{"formula": "tetragonal molybdenum disilicide (MoSi2)", "sg": "#139", "case": "V_Mo", "xc": "PBEsol", "remark": "the same calculation in r2SCAN missed its lab check on diffusion in compounds; uses lower magnetic states in which it wasn't relaxed; may not be converged with the cell's size", "effective formation energy (stoichiometric crystal at 300 °C) [eV]": 2.37}